Calculated properties

Q: What does DFT-r2SCAN give for a neutral vacancy on the O sublattice (V_{O}) in Ac₈As₈O₂₅ (space group P1)?
A: The net moment change per monovacancy (ΔM_vac) is 0.00 μB.

Task: estimate the r2SCAN+U result for a neutral vacancy on the O sublattice (V_{O}) in Mn₂BaO₃ (space group Immm).
Answer: net moment change per monovacancy (ΔM_vac) 0.00 μB